Computed values

At the r²SCAN level, YSc2Ru (P4/mmm) shows a states at the Fermi level of 0.97 per eV per atom.
At the r²SCAN level, AlZn6 (P4/nbm) shows a states at the Fermi level of 0.23 per eV per atom.
At the r²SCAN level, In2MgLa4 (R-3m) shows a states at the Fermi level of 0.62 per eV per atom.
According to r²SCAN, Ga2Cu5Fe (P4/mmm) has a states at the Fermi level of 0.37 per eV per atom.
At the r²SCAN level, La6Rh2IrPt (R3) shows a states at the Fermi level of 0.67 per eV per atom.
At the r²SCAN level, Mo3V2TiB4 (Amm2) shows a states at the Fermi level of 0.29 per eV per atom.
According to r²SCAN, HfTi2AlN (Cmcm) has a states at the Fermi level of 0.45 per eV per atom.
According to r²SCAN, FeTi6Si2 (P-62m) has a states at the Fermi level of 0.79 per eV per atom.
At the r²SCAN level, Ga3RuY2 (P6_3/mmc) shows a states at the Fermi level of 0.37 per eV per atom.
At the r²SCAN level, Sc4SiC2Sb (P-6m2) shows a states at the Fermi level of 0.27 per eV per atom.
According to r²SCAN, Mo3Y2Si4 (P2_1/c) has a states at the Fermi level of 0.32 per eV per atom.
At the r²SCAN level, AuAg5Mg4 (C2/m) shows a states at the Fermi level of 0.27 per eV per atom.
According to r²SCAN, PtCoVTa (Pmmm) has a states at the Fermi level of 0.54 per eV per atom.
According to r2SCAN+rVV10, BiCa4As2 (I-42d) has a states at the Fermi level of 0.68 per eV per atom.
At the r²SCAN level, NiCa2Si2 (C2/m) shows a states at the Fermi level of 0.52 per eV per atom.
At the r²SCAN level, ZnPdSrSi2 (I-4m2) shows a states at the Fermi level of 0.30 per eV per atom.
According to r²SCAN, Ag8LaSe6 (R-3) has a states at the Fermi level of 0.47 per eV per atom.
At the r²SCAN level, WNiP8 (P-31c) shows a states at the Fermi level of 0.17 per eV per atom.
According to r²SCAN, CuV9 (Cmmm) has a states at the Fermi level of 1.29 per eV per atom.
At the r²SCAN level, Au2Pd3Fe (Cmmm) shows a states at the Fermi level of 0.40 per eV per atom.
At the r²SCAN level, LiHoGe (P-62m) shows a states at the Fermi level of 0.042 per eV per atom.
At the r²SCAN level, Ga3ZnY2 (Imm2) shows a states at the Fermi level of 0.49 per eV per atom.
According to r²SCAN, Au5K (P6/mmm) has a states at the Fermi level of 0.22 per eV per atom.
According to r²SCAN, TaAs2 (C2/m) has a states at the Fermi level of 0.066 per eV per atom.
According to r²SCAN, NbTi5 (Cmmm) has a states at the Fermi level of 1.25 per eV per atom.
At the r²SCAN level, Ga2AuPdSr (P4/nmm) shows a states at the Fermi level of 0.47 per eV per atom.
According to r²SCAN, Na3CeMn2Se6 (C2/m) has a states at the Fermi level of 0.34 per eV per atom.
According to r²SCAN, WTi2C3 (C2/m) has a states at the Fermi level of 0.30 per eV per atom.
According to r²SCAN, PdNiHf (I4mm) has a states at the Fermi level of 0.68 per eV per atom.
At the r²SCAN level, Cu2Y6N (P2_1/c) shows a states at the Fermi level of 0.88 per eV per atom.
At the r²SCAN level, CoV3Ti2 (R-3m) shows a states at the Fermi level of 0.49 per eV per atom.
According to r²SCAN, Au3CaGe (I4mm) has a states at the Fermi level of 0.36 per eV per atom.